Simulation summary

Formula; Space group; Case; Functional; Result
triclinic LiCdBO3 (lithium cadmium borate); No. 2; (001)-oriented surface, slab thickness = 5.5 Å; r2SCAN; IP 6.2 eV
rhombohedral MgCoO3 (0001); No. 148; slab thickness = 9.0 Å; PBEsol+SOC; net magnetic moment μ 0.2 Bohr magnetons per atom